First-principles data

ordered In0.8Ga0.2Sb in R3m, -1% strain applied along the [11-20] axis; PET-OMAD-S (machine-learned potential); strain-induced change in total energy: 0.562 meV per atom; applied uniaxial stress (σ > 0 for tension): -0.558 GPa
ordered W0.75Mo0.25Se2 in Imm2, +1.6% (010) biaxial strain; PBE+D3(BJ); strain-induced change in total energy: 6.848 meV per atom; ⟨σ_∥⟩ (tension positive): 3.461 GPa
Ga3As2Sb in Cm, -0.8% uniaxial strain along [001]; PBE; strain-induced change in total energy: 0.498 meV per atom; applied uniaxial stress (σ > 0 for tension): -0.728 GPa
Fe3Co3Ga2C in P4mm, +1% (001) biaxial strain, out-of-plane dimension fixed; PET-OMat-S (machine-learned potential); strain-induced change in total energy: 2.728 meV per atom; ⟨σ_∥⟩ (tension positive): 3.804 GPa
paraelectric LiNbO3 in R-3c, +0.5% biaxial strain in the (11-20) plane; PBE; strain-induced change in total energy: 0.479 meV per atom; ⟨σ_∥⟩ (tension positive): 1.539 GPa
In2TaVO8 in Amm2, +2.4% strain applied along the [010] axis; MACE-MPA-0 (machine-learned potential); strain-induced change in total energy: 3.290 meV per atom; applied uniaxial stress (σ > 0 for tension): 3.045 GPa
BeZnSeTe in P3m1, -1.5% biaxial strain in the (0001) plane; PBE+D3(BJ); strain-induced change in total energy: 4.900 meV per atom; ⟨σ_∥⟩ (tension positive): -2.216 GPa
Li6CS in P-6m2, +1.5% (0001) biaxial strain; PET-OMat-S (machine-learned potential); strain-induced change in total energy: 1.899 meV per atom; ⟨σ_∥⟩ (tension positive): 1.646 GPa
NiFe in R-3m, +1.6% (0001) biaxial strain; MACE-MPA-0 (machine-learned potential); strain-induced change in total energy: 5.686 meV per atom; ⟨σ_∥⟩ (tension positive): 4.835 GPa
MgBi2TiO6 in R3, +1.6% (0001) biaxial strain, out-of-plane dimension fixed; LDA; strain-induced change in total energy: 6.226 meV per atom; ⟨σ_∥⟩ (tension positive): 5.487 GPa
rock-salt LaP in Fm-3m, +1.5% biaxial strain in the (001) plane; PET-OMAD-S (machine-learned potential); strain-induced change in total energy: 5.657 meV per atom; ⟨σ_∥⟩ (tension positive): 2.179 GPa
4H-SiC in P63mc, +1.5% biaxial strain in the (0001) plane; GFN1-xTB (tight binding); strain-induced change in total energy: 7.569 meV per atom; ⟨σ_∥⟩ (tension positive): 6.996 GPa
HfNb4C2N3 in R3m, -0.8% (0001) biaxial strain; PET-OMat-S (machine-learned potential); strain-induced change in total energy: 1.686 meV per atom; ⟨σ_∥⟩ (tension positive): -2.870 GPa
Se3As2S11 in P-1, +1.6% uniaxial strain along [001], other dimensions held; PBE+D3(BJ); strain-induced change in total energy: 0.542 meV per atom; applied uniaxial stress (σ > 0 for tension): 0.528 GPa
Ge2Si in P3m1, +2% uniaxial strain along [11-20], other dimensions held; Tersoff (force field); strain-induced change in total energy: 4.322 meV per atom; applied uniaxial stress (σ > 0 for tension): 3.156 GPa
Fe3Co4Ni5 in P2/m, shear strain of +1.5% between the [001] and [010] directions; MACE-MPA-0 (machine-learned potential); strain-induced change in total energy: 1.040 meV per atom; shear stress component: 1.981 GPa
CdZnSSe in P3m1, +0.5% (0001) biaxial strain; PET-OMat-S (machine-learned potential); strain-induced change in total energy: 0.368 meV per atom; ⟨σ_∥⟩ (tension positive): 0.471 GPa
anti-Ruddlesden–Popper Ba4As2O in I4/mmm, +2.4% biaxial strain in the (100) plane; SevenNet-l3i5 (machine-learned potential); strain-induced change in total energy: 7.525 meV per atom; ⟨σ_∥⟩ (tension positive): 1.425 GPa
Ga2AlAs3 in I-4m2, +3% uniaxial deformation along [110], cell otherwise fixed; GFN1-xTB (tight binding); strain-induced change in total energy: 5.248 meV per atom; applied uniaxial stress (σ > 0 for tension): 2.353 GPa
Ba3ZrTi2O9 in Pmm2, -2.4% strain applied along the [010] axis; PBEsol; strain-induced change in total energy: 6.389 meV per atom; applied uniaxial stress (σ > 0 for tension): -6.214 GPa
TiSi2O6 in C2, +2% uniaxial deformation along [010], cell otherwise fixed; rigid-ion Morse (force field); strain-induced change in total energy: 1.121 meV per atom; applied uniaxial stress (σ > 0 for tension): 1.236 GPa
ordered InSb0.5As0.5 in P-4m2, +3% (001) biaxial strain, out-of-plane dimension fixed; PBEsol; strain-induced change in total energy: 15.74 meV per atom; ⟨σ_∥⟩ (tension positive): 2.823 GPa
ordered InSb0.8As0.2 in R3m, -3% strain applied along the [0001] axis; PET-OMat-S (machine-learned potential); strain-induced change in total energy: 6.531 meV per atom; applied uniaxial stress (σ > 0 for tension): -1.880 GPa
ordered Sn0.75Si0.25 in P-4m2, +1.6% strain applied along the [110] axis; MS2; strain-induced change in total energy: 1.381 meV per atom; applied uniaxial stress (σ > 0 for tension): 0.918 GPa
orthorhombic Ag8SnSe6, +3% (001) biaxial strain; PBE; strain-induced change in total energy: 5.165 meV per atom; ⟨σ_∥⟩ (tension positive): 1.170 GPa
ZrMn6Al3As3 in P-6m2, +3% (0001) biaxial strain; PET-OMat-S (machine-learned potential); strain-induced change in total energy: 24.82 meV per atom; ⟨σ_∥⟩ (tension positive): 8.431 GPa
BiSbTe3 in P2/m, +1% strain applied along the [010] axis; vdW-DF-cx (remark: doubtful); strain-induced change in total energy: 0.480 meV per atom
rocksalt InN, -2.25% (001) biaxial strain; GFN1-xTB (tight binding); strain-induced change in total energy: 14.58 meV per atom; ⟨σ_∥⟩ (tension positive): -7.974 GPa
sylvite (KCl), -1.2% (001) biaxial strain; PBEsol; strain-induced change in total energy: 1.240 meV per atom; ⟨σ_∥⟩ (tension positive): -0.596 GPa
LaBiAl2O6 in R32, -4.5% (0001) biaxial strain, out-of-plane dimension fixed; PBE; strain-induced change in total energy: 72.73 meV per atom; ⟨σ_∥⟩ (tension positive): -25.31 GPa
ordered Cd0.125Zn0.875Te in R3m, +2% (0001) biaxial strain; bond-order (force field); strain-induced change in total energy: 5.681 meV per atom; ⟨σ_∥⟩ (tension positive): 1.547 GPa
ordered AlP0.25As0.75 in Pmm2, +3% (001) biaxial strain; GFN1-xTB (tight binding); strain-induced change in total energy: 9.208 meV per atom; ⟨σ_∥⟩ (tension positive): 2.173 GPa